Computed values

PET-OMat-S (machine-learned potential) predicts that Au2ZnSnTe4 (I-42m) (remark: without LO-TO splitting) has a highest Γ-point phonon frequency of 163 1/cm.
PBE+D4 predicts that CdZn4Te5 (I-4m2) (at 6 GPa) has a calculated smallest direct gap of 1.609 eV.